First-principles data

Q: What does HSE06 hybrid DFT give for a Cl-on-O substitution (Cl_O) (4-fold site) in Na2SiTeO6 [R3] (sublattice concentration 1/24)?
A: The calculated maximum gap around the Fermi energy is 2.510 eV, the calculated E_gap (HOMO-LUMO) is 1.212 eV, the total magnetic moment per cell is 1 μ_B and the largest single-site spin moment (m_max) is 0.158 μ_B.

Task: estimate the DFT (PBEsol) result for a neutral In monovacancy (V_In) (site 3 of 5) in Ca3MgIn12 [P4/mmm] (periodic cell with 32 atoms).
Answer: mean density of states in a window of roughly ±0.4 eV centred on EF 0.484 states/eV per atom

Task: estimate the HSE06 hybrid DFT result for a Br-on-I substitution (Br_I) in a sheet of Ca2MnI6 (sublattice concentration 1/24).
Answer: electron affinity (EA) 2.77 eV

Task: estimate the DFT (PBEsol) result for BaIn6Ga2 [P4/mmm].
Answer: length of lattice vector a 4.578 Å, length of lattice vector c 10.97 Å, ρ 6.975 g/cm^3, ⟨dNN⟩ 2.950 Å and average nearest-neighbor distance around Ga (CN = 5) 2.809 Å